gaseous SnFCl (name: chlorofluorotin) was studied in ωB97X-D3(BJ), where its zero-point vibrational energy (ZPVE) equals 0.070 eV.

Within ωB97X-D3(BJ), gaseous RuF2Cl (name: chlorodifluororuthenium) is found to have a zero-point vibrational energy (ZPVE) of 0.140 eV.

Within ωB97X-D3(BJ), gaseous PH2(OSiMe3) (name: (trimethylsiloxy)phosphine) is found to have a zero-point vibrational energy (ZPVE) of 3.654 eV.

gaseous Htriaz⁻ (doublet, anion of: 1,3-diisopropyltriazene) was studied in ωB97X-D3(BJ) (remark: more diffuse functions might bind the anion more; the ion is at best metastable), where its zero-point vibrational energy (ZPVE) equals 5.777 eV.

Within ωB97X-D3(BJ), gaseous SnCl3(OAc) (name: (acetato)trichlorotin) is found to have a zero-point vibrational energy (ZPVE) of 1.521 eV.

Within ωB97X-D3(BJ), gaseous Rh(iPr-amd)(CO)2⁺ (doublet, cation of: dicarbonyl(N,N'-diisopropylacetamidinato)rhodium) is found to have a zero-point vibrational energy (ZPVE) of 7.141 eV.

gaseous GaMe2(StBu)⁺ (doublet, cation of: (tert-butanethiolato)dimethylgallium) was studied in ωB97X-D3(BJ), where its zero-point vibrational energy (ZPVE) equals 5.338 eV.

gaseous Si(NMe2)2(OH) (name: bis(dimethylamido)(hydroxo)silicon) was studied in ωB97X-D3(BJ), where its zero-point vibrational energy (ZPVE) equals 4.920 eV.

Within ωB97X-D3(BJ), gaseous HfClBr⁻ (doublet, anion of: bromochlorohafnium) is found to have a zero-point vibrational energy (ZPVE) of 0.038 eV.

Within ωB97X-D3(BJ), gaseous WF5(NEt2)⁺ (doublet, cation of: (diethylamido)pentafluorotungsten) (remark: the ion is at best metastable) is found to have a zero-point vibrational energy (ZPVE) of 4.152 eV.

Within ωB97X-D3(BJ), gaseous GeHBr3⁻ (doublet, anion of: tribromogermane) is found to have a zero-point vibrational energy (ZPVE) of 0.264 eV, a smallest harmonic wavenumber of 30 cm-1 and an ω_max (harmonic) of 2054 cm-1.

Within ωB97X-D3(BJ), gaseous GeMeCl⁺ (doublet, cation of: chloro(methyl)germanium) is found to have a zero-point vibrational energy (ZPVE) of 1.005 eV, a smallest harmonic wavenumber of 76 cm-1 and an ω_max (harmonic) of 3217 cm-1.

Within ωB97X-D3(BJ), gaseous GaH2(OH)⁺ (doublet, cation of: dihydrido(hydroxo)gallium) is found to have a zero-point vibrational energy (ZPVE) of 0.661 eV, a smallest harmonic wavenumber of 230 cm-1 and an ω_max (harmonic) of 3642 cm-1.

Within ωB97X-D3(BJ), gaseous Fe(CO)4(SMe2)⁻ (doublet, in loosely held pieces, anion of: tetracarbonyl(dimethyl sulfide)iron) is found to have a zero-point vibrational energy (ZPVE) of 2.991 eV.

gaseous Mg(SiH3)2 (name: bis(silyl)magnesium) was studied in ωB97X-D3(BJ), where its zero-point vibrational energy (ZPVE) equals 1.311 eV.

Within ωB97X-D3(BJ), gaseous RuF(CO)4⁺ (singlet, cation of: tetracarbonylfluororuthenium) is found to have a zero-point vibrational energy (ZPVE) of 0.996 eV.